Simulation summary

Crystal	Space group	Case	measured	Functional	Remark	Surface energy σ [J/m2]
Al	I4/mmm	(110) surface, 4.0 Å film	Al (Fm-3m): mean surface energy = 0.98 J/m² (solid-vapor surface)	EAM (force field)	doubtful	1.01
tetragonal In1 La1 O1 Se2 (100) surface	P4/nmm	film 8.2 angstroms in thickness	-	HSE06 hybrid DFT	-	0.39
tetragonal Ge1 Li2 Pb1 Se4 (100) surface	I-42m	film 6.8 angstroms in thickness	-	SevenNet-l3i5 (machine-learned potential)	-	0.21
monoclinic ordered Cd0.4Zn0.6S (100) surface	C2	film 13.2 angstroms in thickness	-	r2SCAN meta-GGA	-	0.92
rhombohedral Cl6 Rb1 W1 (11-20) surface	R-3m	film 14.2 angstroms in thickness	-	r2SCAN meta-GGA	-	0.06
Pd4Cu3Ga2	P-3m1	(10-10) surface, 7.2 Å film	-	r2SCAN meta-GGA	-	1.62
LaNi9In2	P4/mbm	(100) surface, 8.2 Å film	-	DFT (PBEsol)	-	1.95
Cd4ZnS4Te	Imm2	(100) surface, 8.3 Å film	-	DFT (PBEsol)	-	0.36
rhombohedral Co1 Ir1 Ni2 Sc4 (11-20) surface	R-3m	film 8.9 angstroms in thickness	-	r2SCAN+rVV10	-	1.85
orthorhombic Cs2 Te3 (100) surface	Immm	film 8.8 angstroms in thickness	-	r2SCAN meta-GGA	-	0.13
rhombohedral Au1 Na2 Rb3 Sb2 (10-10) surface	R-3m	film 8.3 angstroms in thickness	-	r2SCAN+D4	-	0.53
monoclinic Co1 Fe1 Sb4 (110) surface	P2/m	film 11.2 angstroms in thickness	-	HSEsol	doubtful: it includes the strain energy of another functional's geometry	0.85
RbCdInCl6	P312	(11-20) surface, 10.0 Å film	-	HISS	doubtful: it includes the strain energy of another functional's geometry	0.17
monoclinic Bi2 Se1 Te2 (010) surface	P21/m	film 8.7 angstroms in thickness	-	DFT-LDA	doubtful: it includes the strain energy of another functional's geometry	0.46
hexagonal S1 Se1 Tl1 Y1 (11-20) surface	P63mc	film 4.0 angstroms in thickness	-	SevenNet-0 (machine-learned potential)	-	0.40
cubic Al1 Cu1 Ni1 Zr1 (110) surface	F-43m	film 6.5 angstroms in thickness	-	HSE06 hybrid DFT	doubtful: it includes the strain energy of another functional's geometry	1.88